Calculated properties

Q: What does PBE+D3(BJ) give for MoSSe (space group P-3m1)?
A: The ρ_calc is 6.207 g/cc, the mean nearest-neighbour (NN) spacing is 2.464 Å, the lattice parameter along the a axis is 3.210 Å and the c lattice constant is 24.81 Å.

Q: What does PBE+D3(BJ) give for InB₅P₆ (space group Amm2, #38)?
A: The ρ_calc is 2.916 g/cc, the mean nearest-neighbour (NN) spacing is 1.898 Å, the lattice parameter along the a axis is 6.837 Å, the lattice parameter b is 3.297 Å, the c lattice constant is 17.92 Å and the average distance from the In site to its 3 nearest neighbors is 2.281 Å.

Q: What does DFT (r2SCAN) give for CoNiCuAl₃ (space group Cmcm, #63)?
A: The ρ_calc is 5.960 g/cc, the mean nearest-neighbour (NN) spacing is 2.434 Å, the lattice parameter along the a axis is 4.134 Å, the lattice parameter b is 8.449 Å, the c lattice constant is 8.363 Å and the average distance from the Co site to its 14 nearest neighbors is 2.673 Å.

Task: estimate the DFT-PBE result for cubic perovskite PbTiO₃ (Pmmm initial structure).
Answer: ρ_calc 8.050 g/cc, mean nearest-neighbour (NN) spacing 2.149 Å, lattice parameter along the a axis 3.969 Å and shortest Pb nearest-neighbor distance 2.806 Å
As measured, PbTiO3 (Pm-3m) has a = 3.96 Å (cubic perovskite). As measured, PbTiO3 (P4mm) has a density of 7.9 g/cm³ (single crystal).

Q: What does DFT-PBEsol give for Ir4GeSi (space group R-3m)?
A: The ρ_calc is 15.89 g/cc, the mean nearest-neighbour (NN) spacing is 2.428 Å, the lattice parameter along the a axis is 3.998 Å, the c lattice constant is 19.70 Å and the average distance from the Ir site to its 10 nearest neighbors is 2.681 Å.

Q: What does DFT (r2SCAN) give for KI (space group Fm3̄m, #225)?
A: The ρ_calc is 3.116 g/cc, the mean nearest-neighbour (NN) spacing is 3.536 Å, the lattice parameter along the a axis is 7.073 Å and the average distance from the K site to its 6 nearest neighbors is 3.536 Å.
Experiment gives it a density of 3.13 g/cm³ (theoretical density) and a = 7.05 Å (298 K).

Q: What does rVV10 give for GaB₃N₂P₂ (space group Pmm2, #25)?
A: The ρ_calc is 2.838 g/cc, the mean nearest-neighbour (NN) spacing is 1.621 Å, the lattice parameter along the a axis is 3.075 Å, the lattice parameter b is 6.802 Å, the c lattice constant is 5.374 Å and the average P-site bond length (first coordination sphere) is 1.888 Å.

Q: What does PBE+D3(BJ) give for ZrPbTe4 (space group Cmc21)?
A: The ρ_calc is 7.228 g/cc, the mean nearest-neighbour (NN) spacing is 2.878 Å, the lattice parameter along the a axis is 4.044 Å, the lattice parameter b is 15.92 Å, the c lattice constant is 11.55 Å and the average distance from the Pb site to its 4 nearest neighbors is 2.978 Å.

Task: estimate the DFT-PBEsol result for Zn6S3SeTe2 (space group P3m1).
Answer: ρ_calc 5.045 g/cc, mean nearest-neighbour (NN) spacing 2.390 Å, lattice parameter along the a axis 3.987 Å, c lattice constant 19.67 Å and average distance from the Zn site to its 4 nearest neighbors 2.452 Å

Task: estimate the DFT-PBE result for TiAg₃ (space group Pm3̄m, #221).
Answer: ρ_calc 8.544 g/cc, mean nearest-neighbour (NN) spacing 2.944 Å, lattice parameter along the a axis 4.164 Å and average distance from the Ti site to its 12 nearest neighbors 2.944 Å

Q: What does DFT-PBEsol give for AgInCl₂ (space group R3̄m, #166)?
A: The ρ_calc is 4.973 g/cc, the mean nearest-neighbour (NN) spacing is 2.823 Å, the lattice parameter along the a axis is 4.031 Å, the c lattice constant is 20.90 Å and the average distance from the In site to its 6 nearest neighbors is 3.108 Å.

Q: What does PBE+D3(BJ) give for V₂SSe₃ (space group P3m1, #156)?
A: The ρ_calc is 5.544 g/cc, the mean nearest-neighbour (NN) spacing is 2.431 Å, the lattice parameter along the a axis is 3.252 Å, the c lattice constant is 12.13 Å and the average distance from the V site to its 6 nearest neighbors is 2.444 Å.

Task: estimate the DFT-PBE result for B2 AuMg (space group Pm-3m) (+3.6% uniaxial strain along [001]).
Answer: ρ_calc 10.14 g/cc, mean nearest-neighbour (NN) spacing 2.867 Å, shortest Au–neighbor distance in the first coordination shell 2.867 Å, maximum first-shell Au–neighbour separation r_max 2.867 Å and average transverse strain -1.488 %

Q: What does DFT-PBEsol give for PbGe₂C (space group R3m, #160)?
A: The ρ_calc is 7.329 g/cc, the mean nearest-neighbour (NN) spacing is 2.185 Å, the lattice parameter along the a axis is 3.868 Å, the c lattice constant is 19.12 Å and the average distance from the Pb site to its 3 nearest neighbors is 2.355 Å.

Task: estimate the DFT-PBEsol result for LiPtIn₂ (space group Fm3̄m, #225).
Answer: ρ_calc 10.41 g/cc, mean nearest-neighbour (NN) spacing 2.817 Å, lattice parameter along the a axis 6.506 Å and average distance from the Pt site to its 8 nearest neighbors 2.817 Å

Q: What does r²SCAN+D3(BJ) give for NbMoS₂Se₂ (space group P6̄m2, #187)?
A: The ρ_calc is 5.725 g/cc, the mean nearest-neighbour (NN) spacing is 2.497 Å, the lattice parameter along the a axis is 3.318 Å, the c lattice constant is 12.50 Å and the average distance from the Mo site to its 6 nearest neighbors is 2.528 Å.

Task: estimate the DFT-PBE result for LiFeSnO₄ (space group I4̄m2, #119).
Answer: ρ_calc 5.012 g/cc, mean nearest-neighbour (NN) spacing 2.046 Å, lattice parameter along the a axis 4.011 Å, c lattice constant 10.11 Å and average distance from the Sn site to its 6 nearest neighbors 2.087 Å
When LiFeSnO4 (ramsdellite, Pnma) is measured, the density is 5.32 g/cm³ (powder, high-temperature form).

Q: What does DFT (r2SCAN) give for La₂TiCoO₆ (space group Fm3̄m, #225)?
A: The ρ_calc is 6.668 g/cc, the mean nearest-neighbour (NN) spacing is 2.100 Å, the lattice parameter along the a axis is 7.823 Å and the average distance from the Co site to its 6 nearest neighbors is 1.985 Å.

Q: What does PBE+D3(BJ) give for TiMoSe₄ (space group P6̄m2, #187)?
A: The ρ_calc is 6.259 g/cc, the mean nearest-neighbour (NN) spacing is 2.540 Å, the lattice parameter along the a axis is 3.357 Å, the c lattice constant is 12.50 Å and the average distance from the Ti site to its 6 nearest neighbors is 2.538 Å.

Q: What does rVV10 give for 2H-WTe2 (space group P63/mmc)?
A: The ρ_calc is 9.126 g/cc, the mean nearest-neighbour (NN) spacing is 2.768 Å, the lattice parameter along the a axis is 3.597 Å, the c lattice constant is 14.26 Å and the shortest W nearest-neighbor distance is 2.768 Å.
As measured, WTe2 (Pmn21) has a density of 9.43 g/cm³.

Q: What does DFT-PBE give for SnGe (space group P6₃/mmc, #194)?
A: The ρ_calc is 6.322 g/cc, the mean nearest-neighbour (NN) spacing is 2.930 Å, the lattice parameter along the a axis is 4.101 Å, the c lattice constant is 6.903 Å and the shortest Sn nearest-neighbor distance is 2.930 Å.

Q: What does DFT-PBE give for Sn2SSe (space group Pmm2)?
A: The ρ_calc is 5.388 g/cc, the mean nearest-neighbour (NN) spacing is 2.859 Å, the lattice parameter along the a axis is 4.194 Å, the lattice parameter b is 5.971 Å, the c lattice constant is 4.289 Å and the average distance from the Sn site to its 6 nearest neighbors is 3.000 Å.

Task: estimate the DFT-PBEsol result for NdAu₂Sn₂ (space group I4/mmm, #139).
Answer: ρ_calc 10.82 g/cc, mean nearest-neighbour (NN) spacing 2.875 Å, lattice parameter along the a axis 4.629 Å, c lattice constant 11.11 Å and average distance from the Sn site to its 5 nearest neighbors 2.715 Å

Task: estimate the DFT-PBEsol result for MgZnSi₂O₆ (space group C2/c, #15).
Answer: ρ_calc 2.858 g/cc, mean nearest-neighbour (NN) spacing 1.690 Å, lattice parameter along the a axis 10.91 Å, lattice parameter b 10.89 Å, c lattice constant 5.456 Å and conventional-cell β 120.0 deg